Crystal; System; Theory; Remark; Lattice constant a [Å]
zinc blende AlN doped with 25% Nd on the cation sites; stress-free, Al₃₆Nd₁₂N₄₈ SQS supercell, one configuration; DFT (LDA); not checked against measurements; 4.592